Simulation summary

Formula & Symmetry & Case & Method & Remark & Result \\
\hline
CoSi & P2$_1$3 & freestanding 0.66 nm (100) film, 12 atomic layers, both faces Co/Si-terminated and cut 0.87 Å above the next Co/Si layer, with 5.2 F atoms/nm² adsorbed in an ordered layer on the top face & PBEsol on rescaled r2SCAN geometries & functionals differ widely on its moments & max. site magnetic moment 0.22 μB; lowest site magnetic moment (largest moment taken as positive) -0.03 μB; net total of the atom-resolved magnetic moments (13-atom cell) 0.84 μB \\
Co & Fm$\bar{3}$m & freestanding 0.69 nm (100) film, 4 atomic layers & RPBE on rescaled PBEsol geometries & a lower magnetic state may have been missed & max. site magnetic moment 1.86 μB; lowest site magnetic moment (largest moment taken as positive) 1.69 μB; net total of the atom-resolved magnetic moments (4-atom cell) 7.10 μB \\
Os & P6$_3$/mmc & suspended 1 nm diameter [0001]-oriented nanowire, 24 atoms per repeat & RPBE on rescaled r2SCAN geometries & functionals differ widely on its moments & max. site magnetic moment 0.00 μB \\
Nb & Im-3m & free-standing 1.73 nm diameter [111] nanowire, 37 atoms per repeat & PBEsol on rescaled r2SCAN geometries & functionals differ widely on its moments; its moments gain little, and may vanish with more k-points & max. site magnetic moment 0.00 μB \\
RuAl & Pm$\bar{3}$m & suspended 1.2 nm diameter [110]-oriented nanowire, 36 atoms per repeat, as Al18Ru18 & r2SCAN meta-GGA & magnetic here, unlike the bulk, perhaps spuriously; functionals differ widely on its moments & max. site magnetic moment 1.26 μB; lowest site magnetic moment (largest moment taken as positive) -1.25 μB; net total of the atom-resolved magnetic moments (36-atom cell) 2.57 μB \\
CoSi$_2$ & Fm$\bar{3}$m & suspended 0.42 nm diameter [100]-oriented nanowire, 6 atoms per repeat, as Co2Si4 & PBEsol on rescaled r2SCAN geometries & - & max. site magnetic moment 0.56 μB; lowest site magnetic moment (largest moment taken as positive) 0.02 μB; net total of the atom-resolved magnetic moments (6-atom cell) 1.20 μB \\
TaP & I4$_1$md & freestanding 0.57 nm (001) film, 4 atomic layers, unlike faces with the top one Ta-terminated & r2SCAN meta-GGA & magnetic here, unlike the bulk, perhaps spuriously; functionals differ widely on its moments & max. site magnetic moment 0.81 μB; lowest site magnetic moment (largest moment taken as positive) -0.03 μB; net total of the atom-resolved magnetic moments (4-atom cell) 0.90 μB \\
Mo & Im$\bar{3}$m & suspended 0.94 nm diameter [111]-oriented nanowire, 12 atoms per repeat & r2SCAN meta-GGA & magnetic here, unlike the bulk, perhaps spuriously; functionals differ widely on its moments; another spin state competes & max. site magnetic moment 0.12 μB; lowest site magnetic moment (largest moment taken as positive) -0.01 μB; net total of the atom-resolved magnetic moments (12-atom cell) 0.75 μB \\